Calculated properties

At the SevenNet-0 (machine-learned potential) level, In2Ga3As2P3 (Imm2) shows a Debye temperature (elastic) of 272.5 K.

According to vdW-DF-cx, Sc2Si2O7 (P21/c) (remark: doubtful: it includes the strain energy of another functional's geometry) has a ΔEf of -3.31 eV per atom.

At the HSE level, Sc3Al (Pm-3m) (on the lattice of Sc3Sn) shows an electronic DOS in a window of about ±0.2 eV centered on the Fermi energy of 1.132 states/eV per atom, an avg. Fermi velocity vF of 3.323 10⁵ m/s, a G_Hill of 38.02 GPa, a polycrystalline Young's modulus (Hill) of 92.93 GPa, an elastic tensor component C11 of 92.86 GPa and an elastic tensor component C12 of 37.13 GPa.

At the GGA-PBEsol level, AgZnIn2 (R-3m) (remark: doubtful) shows an avg. Fermi velocity vF of 9.529 10⁵ m/s.

According to GGA-PBEsol, LaNiO6I (P312) (remark: without LO-TO splitting) has a highest Γ-point phonon frequency of 674 1/cm.

At the GGA-PBEsol level, Cs2Rb2Cu2PAs (Pm) shows a calculated smallest valence-to-conduction band gap at the same k-point of 0.974 eV.

At the HSE level, MgLa2GeO6 (R-3) (-3% biaxial strain in the (0001) plane) shows an effective mass of electrons of 0.81 m₀.

At the GGA-PBEsol level, Hf2MnNi3 (R-3m) shows a ΔEf of -0.41 eV per atom.

According to r²SCAN, Ga5Sn3 (P4/mmm) has a mass density of 6.813 g/cm³, an average nearest-neighbor distance of 2.979 Å and an average of the 12 shortest interatomic distances from the Ga site of 3.109 Å.

At the PBEsol+DMFT level, Nb3ZnIn2 (P4/mmm) (at 6 GPa) shows a largest persistent d-electron local moment in the paramagnet of 0.098 μ_B, a largest equal-time local magnetic moment of any d shell of 1.736 μ_B and a m*/m_band of 1.118.

According to GGA-PBEsol, β-Ga2Se3 (Cc) (-2% uniaxial strain along [001]) has a harmonic mean of the directional hole effective masses of 0.271 m₀, an elastic strain energy of 2.306 meV/atom and a σ (uniaxial, tension positive) of -1.404 GPa.

At the RS-DDH level, LaSrO2Br (I4mm) shows a calculated Eg of 5.05 eV.